WC run on orthorhombic Zn2SeTe [Pmmn, #59] finished: density of states within about 0.2 eV of the Fermi level = 0.343 states/eV per atom
r²SCAN run on famatinite Cu3SbS4, -1.6% uniaxial strain along [110] finished: density of states within about 0.2 eV of the Fermi level = 0.136 states/eV per atom, energy relative to the unstrained cell = 1.383 meV/atom, uniaxial stress, positive in tension = -1.369 GPa
rVV10 run on Mn5Si2Al [I4/mmm] finished: density of states within about 0.2 eV of the Fermi level = 0.862 states/eV per atom, spin polarisation near the Fermi level = -41.46 %, shear modulus (Hill average) = 94.54 GPa, Young's modulus (Hill average) = 246.0 GPa, elastic constant C11 = 369.6 GPa, elastic constant C12 = 55.42 GPa
LDA run on rhombohedral Cd3In4 [R-3m, #166] (remark: doubtful: it relaxed to a cell whose proportions differ from the given one's by over 8%) finished: density of states within about 0.2 eV of the Fermi level = 0.398 states/eV per atom
r²SCAN run on orthorhombic Pb2La [Cmmm, #65] finished: density of states within about 0.2 eV of the Fermi level = 0.494 states/eV per atom
LAK run on tetragonal In2PdF5 [P4/mmm, #123], +2% biaxial strain in the (001) plane, other dimensions held finished: density of states within about 0.2 eV of the Fermi level = 0.067 states/eV per atom
MGGAC run on A15 AlMo3 [Pm-3n, #223], +1.5% biaxial strain in the (111) plane (remark: doubtful: the average over energy may be far from the value at the Fermi level itself, and can even change the other way) finished: density of states within about 0.2 eV of the Fermi level = 0.470 states/eV per atom
GGA-PBEsol run on tetragonal Al2MnV [P4/mmm, #123], +1.5% biaxial strain in the (001) plane finished: density of states within about 0.2 eV of the Fermi level = 0.679 states/eV per atom, mean Fermi velocity = 2.953 10⁵ m/s, spin polarisation near the Fermi level = -8.61 %, largest spin moment on one atom = 2.170 μB, magnetocrystalline anisotropy (positive for an easy axis) = 0.069 meV/atom, magnetocrystalline anisotropy per volume (positive for an easy axis) = 0.829 MJ/m³
r²SCAN run on Pt3Te2 [R32], +1.5% biaxial strain in the (11-20) plane, other dimensions held finished: density of states within about 0.2 eV of the Fermi level = 0.313 states/eV per atom, energy relative to the unstrained cell = 7.328 meV/atom, mean in-plane stress, positive in tension = 3.555 GPa
MGGAC run on fcc palladium finished: density of states within about 0.2 eV of the Fermi level = 2.109 states/eV per atom, mean Fermi velocity = 2.898 10⁵ m/s
HSEsol run on tetragonal ScMg4La3 [P4/mmm, #123] finished: density of states within about 0.2 eV of the Fermi level = 0.893 states/eV per atom
LDA (VWN) run on cubic Cu3V [Fm-3m, #225] finished: density of states within about 0.2 eV of the Fermi level = 0.553 states/eV per atom, mean Fermi velocity = 2.757 10⁵ m/s
GGA-PBEsol run on monoclinic PdHfZr2Si4 [Pm, #6], +2.4% uniaxial strain along [100] finished: density of states within about 0.2 eV of the Fermi level = 0.371 states/eV per atom, energy relative to the unstrained cell = -0.103 meV/atom, uniaxial stress, positive in tension = -0.066 GPa
r2SCAN+SOC run on tetragonal CuPt5 [P4/mmm, #123] finished: density of states within about 0.2 eV of the Fermi level = 1.317 states/eV per atom
LDA run on tetragonal NiPt2W3 [P4/mmm, #123] finished: density of states within about 0.2 eV of the Fermi level = 0.666 states/eV per atom, shear modulus (Hill average) = 163.4 GPa, Young's modulus (Hill average) = 422.5 GPa, elastic constant C11 = 677.3 GPa, elastic constant C12 = 127.2 GPa, elastic constant C13 = 230.8 GPa
HSE run on orthorhombic Cu4Ag3InCo2 [Amm2, #38] finished: density of states within about 0.2 eV of the Fermi level = 0.295 states/eV per atom, spin polarisation near the Fermi level = -9.14 %, largest spin moment on one atom = 1.949 μB
GGA-PBEsol run on orthorhombic TiNb2N3 [Immm, #71], +3% biaxial strain in the (100) plane finished: density of states within about 0.2 eV of the Fermi level = 0.447 states/eV per atom, energy relative to the unstrained cell = 30.75 meV/atom, mean in-plane stress, positive in tension = 15.85 GPa
GGA-PBEsol run on monoclinic indium(I) selenide (In2Se) [C2/m, #12], -1.2% biaxial strain in the (100) plane finished: density of states within about 0.2 eV of the Fermi level = 0.206 states/eV per atom, energy relative to the unstrained cell = 1.131 meV/atom, mean in-plane stress, positive in tension = -0.469 GPa
optB86b-vdW run on tetragonal Ga4Fe5Mn [P4/mmm, #123] finished: density of states within about 0.2 eV of the Fermi level = 1.169 states/eV per atom, spin polarisation near the Fermi level = -21.67 %, largest spin moment on one atom = 2.000 μB
PBEsol+SOC run on rhombohedral digadolinium carbide (Gd2C) [R-3m, #166] finished: density of states within about 0.2 eV of the Fermi level = 0.704 states/eV per atom, largest spin moment on one atom = 6.936 μB, largest orbital moment on one atom, in size = 0.007 μB
WC run on Sr2RuCuZn6 [C2/m], +1% biaxial strain in the (001) plane finished: density of states within about 0.2 eV of the Fermi level = 0.457 states/eV per atom
TASK run on monoclinic NiPdGe2 [P2_1/m, #11], -1.2% uniaxial strain along [001] finished: density of states within about 0.2 eV of the Fermi level = 0.301 states/eV per atom
r²SCAN run on monoclinic CoRu4WMo2 [C2/m, #12], on the lattice of Nb2WRu4Co finished: density of states within about 0.2 eV of the Fermi level = 0.812 states/eV per atom, spin polarisation near the Fermi level = -7.65 %, largest spin moment on one atom = 1.278 μB
r2SCAN+SOC run on rhombohedral ZnPt4Nb2Mg [R-3m, #166] finished: density of states within about 0.2 eV of the Fermi level = 0.646 states/eV per atom
TM run on Be5Fe [F-43m], +3% uniaxial strain along [001] finished: density of states within about 0.2 eV of the Fermi level = 0.490 states/eV per atom, spin polarisation near the Fermi level = -69.02 %, largest spin moment on one atom = 1.541 μB, energy relative to the unstrained cell = 5.317 meV/atom, uniaxial stress, positive in tension = 7.431 GPa
r²SCAN run on orthorhombic Ni3Pt2Fe2 [Cmmm, #65], +1% uniaxial strain along [100] finished: density of states within about 0.2 eV of the Fermi level = 0.723 states/eV per atom, spin polarisation near the Fermi level = -61.42 %, largest spin moment on one atom = 2.919 μB
r²SCAN run on tetragonal LiPt4Sc5 [P4/mmm, #123], -0.8% biaxial strain in the (001) plane finished: density of states within about 0.2 eV of the Fermi level = 0.632 states/eV per atom, mean in-plane stress, positive in tension = -1.906 GPa
GGA-PBEsol run on rhombohedral GaHf2N [R-3m, #166] finished: density of states within about 0.2 eV of the Fermi level = 0.351 states/eV per atom, mean Fermi velocity = 5.177 10⁵ m/s
GGA-PBEsol run on monoclinic In2Ni3Pd2 [C2/m, #12] finished: density of states within about 0.2 eV of the Fermi level = 0.708 states/eV per atom
r²SCAN run on Pd3S [Cmcm], -1% biaxial strain in the (010) plane finished: density of states within about 0.2 eV of the Fermi level = 0.327 states/eV per atom, energy relative to the unstrained cell = 1.580 meV/atom, mean in-plane stress, positive in tension = -1.680 GPa
r²SCAN run on trigonal Cd5CaAs4 [P-3m1, #164], on the lattice of CaMg5As4 finished: density of states within about 0.2 eV of the Fermi level = 0.072 states/eV per atom
GGA-PBEsol run on tetragonal PbAlBa2S6 [P4/mmm, #123] finished: density of states within about 0.2 eV of the Fermi level = 0.652 states/eV per atom